Calculated properties

Crystal; System; Functional; Remark; Quadrupole coupling C_Q of ¹⁷O [MHz]
low-density a-InGaZnO4 model with ρ = 5.53 g·cm⁻³; "O atom (bonded to 1 In and 2 Ga; 2.76 Å from the defect) (the higher in coupling of 2 such) at an O vacancy holding one H (charge +1; as H on metal; the missing O was bonded to 2 In, 1 Ga and 1 Zn; nearest metals Ga at 1.7 Å, Zn at 2.0 Å, In at 2.6 Å, In at 2.9 Å and Ga at 3.2 Å)"; HSE06 on r²SCAN geometries; "such values missed their lab check; a learned potential made the glass"; 6.34